Computed values

| Formula | System | Functional | Remark | Result |
|---|---|---|---|---|
| hydroxylated monoclinic HfO2(-111), with 2.3 terminal OH and 2.3 bridging OH per nm² | reaction O-H* + O-Sn(NMe2)3* → (O)2Sn(NMe2)2* + HNMe2 (later ligand exchange; following O-H* + Sn(NMe2)4 → O-Sn(NMe2)3* + HNMe2; the grafted Sn is bonded to two O of the surface), 1.31 nm² cell | rev-vdW-DF2//r2SCAN+rVV10 | not checked against measurements; other bonds change too | overall reaction energy, products separated 1.59 eV; product desorption energy 0.98 eV |
| α-cristobalite SiO2(101) with single silanols (one OH per surface Si) at 4.9 per nm² | reaction O-AlEt2* + OH → O-AlEt(OH)* + Et (ligand's substitution by a radical; following O-H* + AlEt3 → O-AlEt2* + C2H6; the grafted Al is bonded to one O and one OH of the surface), 1.63 nm² slab cell | RPBE//r2SCAN+rVV10 | not checked against measurements | relative energy of the transition state (zero = separated reactants) -2.47 eV; ΔE‡_rev (adsorbed products) 0.00 eV; effective energy barrier including the desorption step (largest climb from any state to any later state) 0.18 eV |
| 2H-tungsten(IV) selenide | H_i-Cl_Se associate, 2H polytype, at the measured lattice, charge -1, Cs symmetry, local vibrational mode: the highest of 3 | r2SCAN | - | deuterium isotopic shift Δν in the harmonic approximation (D substituted for the defect H) -403.1 cm^-1; H/D wavenumber ratio in the harmonic approximation on deuteration of the defect 1.410 |
| clean TiN(100) surface | surface Ti atom (bonded to 5 N, and to C of the adsorbate; 0.1 Å above the adsorbate-free surface's top heavy atom) beside intact adsorbed HCHO, surface coverage 0.86 nm⁻² | PBEsol ΔSCF on r2SCAN+rVV10 geometries | its lab check passed, but had no case like this | ΔBE(Ti 2p3/2) vs. the substrate peak 0.16 eV |
| Rh(acac)(cod) adsorbed on Rh(211) precovered with 7.9 NH per nm² | 1.78 nm² cell, acac: acetylacetonate, cod: 1,5-cyclooctadiene | RPBE//rev-vdW-DF2 | the same calculation in rev-vdW-DF2 missed its lab check on clean surfaces; it binds differently on the clean surface | adsorption energy relative to that on the clean surface (positive = destabilized) 0.62 eV |
| HCl on Ru/Si-terminated RuSi(110) (CsCl type) with 3.1 Cl/nm² precoverage | simulation cell of 0.97 nm² in the surface plane | optB88-vdW//rev-vdW-DF2 | the same calculation in rev-vdW-DF2 missed its lab check on clean surfaces; an adsorbed state may be short-lived | adsorption energy ΔE_ads (exothermic negative) -0.26 eV; adsorption energy relative to that on the clean surface (positive = destabilized) -0.01 eV |
| Ni at the metal/ceramic-type coincidence boundary joining Ir(111) to the Si-terminated (111) face of 3C-SiC | preferred site, area per solute 0.77 nm², surface cell ratio 4:3, relative rotation 30°, residual SiC strain 1.9% / 1.9% | r2SCAN | an idealized interface, with no sites tried inside the SiC | d_min(Ni-Ir) at the Ni solute 2.62 angstrom; d_min(Ni-C) at the Ni solute 2.92 angstrom; d_min(Ni-Si) at the Ni solute 3.01 angstrom; Bader charge on the Ni solute atom 0.33 e; on-site moment of the Ni solute by Hirshfeld population analysis 0.10 Bohr magnetons; Voronoi volume of the Ni solute 14.6 Å^3 |
| TiN(111)/orthorhombic Hf0.5Zr0.5O2/TiN(111) stack with 5.6 additional O atoms per nm² | Hf atom (bonded to 1 N at 2.01 Å and 6 O at 2.10 to 2.38 Å; bonded to the added N; 2.9 Å into the orthorhombic Hf0.5Zr0.5O2 from the electrode's outer plane that the polarization points towards) at N on O's site (4.0 Å into the orthorhombic Hf0.5Zr0.5O2 from the electrode's outer plane that the polarization points towards) in a stack | r2SCAN ΔSCF | atoms' shifts narrowly missed their lab check; one small model of the interface; the oxide has a head-to-head domain wall; without the defect, a final state screened by an electron from the metal, up to 1 eV under the poorly screened one; a final state screened by an electron from the metal, up to 1 eV under the poorly screened one; the frozen core made Hf's shifts 21% too large in test molecules | E_B(Hf 4f, with defect) − E_B(Hf 4f, same atom without defect) -0.12 eV |
| reaction AlH(dmap)* → Al(dmap)* + H* on Al/Cu-terminated η2-CuAl(001) (axes b < c < a) | dmap: 1-dimethylamino-2-propoxide | harmonic transition-state theory on rev-vdW-DF2 | this method missed its lab check on barriers | log10 of the forward rate coefficient in s⁻¹ at 200 °C 6.4; log10 of the forward rate coefficient in s⁻¹ at 300 °C 7.6; log10 of the forward rate coefficient in s⁻¹ at 400 °C 8.4; log10 of the reverse rate constant in s⁻¹ at 300 °C, per site at unit coverages 9.7 |
| an O vacancy with added H and F near the interface of amorphous Al2O3 on amorphous SiO2 | 0.6 Å into the amorphous Al2O3 from interface 1 | HSE06 | one site in one model; includes a wider rearrangement of the stack; this method missed its lab check | (+2/0) charge transition level above the a-Al2O3 VBM 3.12 eV |
| reaction MoH2Cp2* → MoH2(cyclo[CCHCHCHCH])(Cp)* + H* on Mo(110) precovered with 6.8 O per nm² | simulation cell of 1.75 nm² in the surface plane | harmonic transition-state theory on RPBE//rev-vdW-DF2 | an adsorbate's ring lies on the surface, and has nearly left its metal; may be too fast, as any rise to the separated fragments isn't counted | log10 of the forward rate coefficient in s⁻¹ at 200 °C 0.3; log10 of the forward rate coefficient in s⁻¹ at 300 °C 2.5; log10 of the forward rate coefficient in s⁻¹ at 400 °C 4.2 |
| the first transition state in the aqueous cleavage of the Ge-Si bond of Ge(SiH3)(OH)2-SiH3 (a cluster model of SiGe) by OH⁻ | 4 further explicit waters, etchant at 1 mol/L, associative path; at this point: Ge-O forms and H transfer | B3LYP-D4/C-PCM | - | d(Ge–Si) for the bond to the leaving group 2.400 angstrom; absolute value of the imaginary frequency 880 cm^-1; Ge-O distance (forming bond) 2.717 angstrom; entering group–reaction centre–leaving group angle 76 degrees |
| Y-alloyed layered hexagonal AlN (buckling fixed at zero) with an overall Y cation fraction of 16.7% and doped and undoped layers alternating along the c axis | no external stress, supercell composition Al40Y8N48 | PBEsol | the same calculation in HSE06 missed its lab check | calculated band gap (counting any defect levels) 2.0 eV |
| amorphous-phase Ga2O3 | Ga atom (bonded to 6 O at 1.91 to 2.30 Å), non-defective cell, melt-quench realization 7 | r2SCAN | such values missed their lab check; a learned potential made the glass; the sign means little, as η is near 1 | gallium-71 quadrupolar coupling C_Q 11.5 MHz; electric field gradient asymmetry parameter 0.98 |
| gaseous Co(CO)2(NO)(py) | name: dicarbonyl(nitrosyl)(pyridine)cobalt | G0W0@ωB97X-D3(BJ)//ωB97X-D3(BJ) | not checked against measurements; spin-contaminated | binding energy of occupied level 37, counted from the highest, with levels of like energy grouped 33.6 eV; binding energy of occupied level 38, counted from the highest, with levels of like energy grouped 34.6 eV |
| rutile germanium oxide | H_i-Al_Ge associate, charge 0, C1 symmetry, local vibrational mode: the highest of 4, mainly a stretch of O-H | PBEsol at r2SCAN's lattice | - | wave number within the harmonic approximation 3103 cm^-1 |